Calculated properties

PBE+rVV10L predicts that Sr2NbAgO6 (Fm-3m, no. 225) (on the lattice of Sr2NbCuO6) has a density of electronic states g(E) within roughly 0.2 eV on either side of the Fermi level of 0.245 states/eV per atom.
vdW-DF2 gives Re2S3Se (Pm, no. 6) a density of electronic states g(E) within roughly 0.2 eV on either side of the Fermi level of 0.285 states/eV per atom.
DFT (LDA) predicts that Pb5C3Ge2 (P3m1, no. 156) (at 1 GPa) has a density of electronic states g(E) within roughly 0.2 eV on either side of the Fermi level of 0.223 states/eV per atom.
DFT (PBEsol) gives CrVN2 (I4mm, no. 107) a density of electronic states g(E) within roughly 0.2 eV on either side of the Fermi level of 0.481 states/eV per atom and an average Fermi velocity of 3.815 10⁵ m/s.
WC gives NiAuCu2In2 (P3m1, no. 156) a density of electronic states g(E) within roughly 0.2 eV on either side of the Fermi level of 0.299 states/eV per atom.
DFT (PBEsol) predicts that L12 Ni3Pd (Pm-3m, no. 221) has a density of electronic states g(E) within roughly 0.2 eV on either side of the Fermi level of 1.607 states/eV per atom, a DOS spin polarization near EF of -79.00 %, a shear modulus (VRH average) of 92.66 GPa, a Hill-averaged Young's modulus of 243.1 GPa, a C11 of 293.0 GPa and a C12 of 176.0 GPa.
DFT (PBE) gives CuGaS2 (P3m1, no. 156) (-4.5% biaxial strain in the (0001) plane, other dimensions held) a density of electronic states g(E) within roughly 0.2 eV on either side of the Fermi level of 0.082 states/eV per atom and a mean biaxial stress (tension positive) of -8.760 GPa.
WC gives PtNi2CuAl2 (P4mm) a density of electronic states g(E) within roughly 0.2 eV on either side of the Fermi level of 0.450 states/eV per atom.
r2SCAN+SOC predicts that Pd3Mg (I4/mmm, no. 139) (on the lattice of Pd3Tl) has a density of electronic states g(E) within roughly 0.2 eV on either side of the Fermi level of 0.873 states/eV per atom.
rev-vdW-DF2 gives TiTaAl6 (Cmmm, no. 65) a density of electronic states g(E) within roughly 0.2 eV on either side of the Fermi level of 0.295 states/eV per atom.
LAK predicts that NbV (Cmmm, no. 65) (-1.2% biaxial strain in the (010) plane) has a density of electronic states g(E) within roughly 0.2 eV on either side of the Fermi level of 1.428 states/eV per atom, an average Fermi velocity of 4.252 10⁵ m/s, an E_strain of 4.596 meV atom⁻¹ and a mean biaxial stress (tension positive) of -3.618 GPa.
DFT (PBEsol) gives HfZrSe4 (R-3m, no. 166) a density of electronic states g(E) within roughly 0.2 eV on either side of the Fermi level of 0.354 states/eV per atom.
DFT (PBE) predicts that TiTaCSi (R3m, no. 160) has a density of electronic states g(E) within roughly 0.2 eV on either side of the Fermi level of 0.589 states/eV per atom and an average Fermi velocity of 4.356 10⁵ m/s.
DFT (PBEsol) predicts that Ga3NSb2 (I-4m2, no. 119) has a density of electronic states g(E) within roughly 0.2 eV on either side of the Fermi level of 0.323 states/eV per atom.
DFT (LDA) gives ZrPtSe4 (P-3m1, no. 164) a density of electronic states g(E) within roughly 0.2 eV on either side of the Fermi level of 0.172 states/eV per atom.
PBEsol+D3(BJ) gives InP3 (R-3m, no. 166) (at 2 GPa) a density of electronic states g(E) within roughly 0.2 eV on either side of the Fermi level of 0.131 states/eV per atom.
DFT (LDA) predicts that SnSSe (P63mc) has a density of electronic states g(E) within roughly 0.2 eV on either side of the Fermi level of 0.401 states/eV per atom.
revPBE+D3(BJ) predicts that Mg3Cd (P63/mmc) (remark: doubtful) has a density of electronic states g(E) within roughly 0.2 eV on either side of the Fermi level of 0.276 states/eV per atom.
DFT (PBE) predicts that ZrCoNiSi2 (I-4m2, no. 119) has a density of electronic states g(E) within roughly 0.2 eV on either side of the Fermi level of 0.680 states/eV per atom, a DOS spin polarization near EF of 11.44 % and a largest atomic spin magnetic moment of 0.382 μB.
DFT (PBE) gives LiCuH2 (P4/mmm, no. 123) a density of electronic states g(E) within roughly 0.2 eV on either side of the Fermi level of 0.062 states/eV per atom.
DFT (PBE) predicts that WNbC2 (P4/mmm, no. 123) (on the lattice of TaNbC2) has a density of electronic states g(E) within roughly 0.2 eV on either side of the Fermi level of 0.426 states/eV per atom and an average Fermi velocity of 7.795 10⁵ m/s.
DFT (r2SCAN) gives Sr2NbSnO6 (P4/mmm, no. 123) a density of electronic states g(E) within roughly 0.2 eV on either side of the Fermi level of 0.356 states/eV per atom.
WC predicts that WRe2 (Fmmm, no. 69) has a density of electronic states g(E) within roughly 0.2 eV on either side of the Fermi level of 0.934 states/eV per atom.
DFT (PBEsol) gives Hf2ZrTiN4 (P2/m, no. 10) (+2% biaxial strain in the (001) plane, other dimensions held) a density of electronic states g(E) within roughly 0.2 eV on either side of the Fermi level of 0.377 states/eV per atom, an E_strain of 15.84 meV atom⁻¹ and a mean biaxial stress (tension positive) of 11.70 GPa.